DFT (PBEsol) predicts that CsBaBr3 (R-3c) has a mean high-frequency relative permittivity of 2.856, a zero-frequency electronic refractive index (directional average) of 1.690 and a birefringence Δn (n_e − n_o) of -0.032.